Computed values

At the r²SCAN level, La₂Zn₂SbAsO₂ (P4mm) shows a calculated direct gap Eg^dir of 0.46 eV and a calculated E_gap with SO coupling of 0.29 eV.